DFT results

formula; symmetry; method; colour CIELAB (L*); colour CIELAB (a*); colour CIELAB (b*); colour CIELAB (C*)
Zr5Fe4Ir; P4/mmm; DFT-r2SCAN; 76; 2; 2; 2
Sc2Ag2C; R-3m; DFT-r2SCAN; 76; -2; 9; 10
La3Zn4Sn2; C2/m; DFT-r2SCAN; 76; 0.00; 6; 6
La6AgAl5; Cmmm; DFT-r2SCAN; 81; 1; -6; 6
BaAg3Sb2; C2/m; r2SCAN+rVV10; 73; -1; -2; 3
Sc2MgRh3; P4/mmm; DFT-r2SCAN; 76; 2; 15; 15
La8PtSe4S3; R-3m; r2SCAN+rVV10; 54; 23; 10; 25
Y2NiAs; Amm2; DFT-r2SCAN; 74; -2; 4; 4